Computed values

YCuSe2 [C2/m] | HSE12s | V/N 23.7 Å3/atom
ordered Sn$_{0.5}$Ge$_{0.5}$Se [Pmn2$_{1}$], +1% [100] uniaxial strain | GW (G0W0 from PBEsol) | theoretical minimum vertical band gap 1.168 eV
TiNi$_{2}$Si$_{6}$ [Immm], -1% biaxial strain parallel to (010) | PBEsol | theoretical bandgap 0.00 eV
ordered Zr$_{0.5}$Ti$_{0.5}$PdCuAl [P$\bar{4}$m2], +1.5% [001] uniaxial strain | HSE06 | density of states within about 0.2 eV of the Fermi energy 0.292 states/eV per atom
Ba$_{2}$HfFeO$_{6}$ [Fm$\bar{3}$m] | r2SCAN (remark: doubtful; without LO-TO splitting) | highest phonon wavenumber at q = 0 (without LO–TO splitting) 730 cm⁻¹
Ti$_{2}$Cr$_{6}$C$_{4}$AsP$_{3}$ [Cm] | HSE12s | density of states within about 0.4 eV of the Fermi energy 0.261 states/eV per atom | DOS spin polarization near E$_{F}$ 10.82 % | maximum local spin moment 2.848 μ_B
Zr$_{3}$AlO [Cmcm] | r2SCAN | density of states within about 0.2 eV of the Fermi energy 0.504 states/eV per atom
ordered Cd$_{0.25}$Zn$_{0.75}$S$_{0.75}$Se$_{0.25}$ [R3m] | PBEsol | V/N 17.4 Å3/atom
BaIn2O4 [R-3m] | rev-vdW-DF2 | lowest Γ-point phonon frequency excluding acoustic modes (imaginary reported as negative) 58.11 cm⁻¹
BaIrPb [P4/nmm], at 8 GPa | r2SCAN | density of states within about 0.2 eV of the Fermi energy 0.679 states/eV per atom
Ti$_{5}$WMn$_{4}$ [P4/mmm], at 4 GPa | r2SCAN+SOC | density of states within about 0.2 eV of the Fermi energy 1.067 states/eV per atom
Pb$_{2}$Se$_{3}$ [R$\bar{3}$m] | r2SCAN+rVV10 | density of states within about 0.2 eV of the Fermi energy 0.531 states/eV per atom